| crystal | symmetry | system | theory | result |
|---|---|---|---|---|
| HfMoN | P4/nmm | C_N defect, 1 in 8 | BEEF-vdW | density of states within about 0.4 eV of the Fermi level 0.437 states/eV per atom |
| Ba3SrPt3 | R-3 | - | PET-OMat-S (machine-learned potential) | elastic constant C44 12.56 GPa; Poisson's ratio (Hill average) 0.311; longitudinal speed of sound in a polycrystal 2.475 km/s; transverse speed of sound in a polycrystal 1.295 km/s; elastic Debye temperature 131.5 K |
| Ca2Ta2O7 | C2/m | Zr_Ta defect, 1 in 6 | HSE06 | lattice constant a 6.733 Å; lattice constant b 9.741 Å; lattice constant c 5.570 Å; mean distance from the doped site to its 4 nearest neighbours 1.981 Å; change in volume per atom 1.363 % |
| MgRh3In2(10-10) surface | P-3m1 | 15.5 Å film | PBEsol | work function 4.43 eV |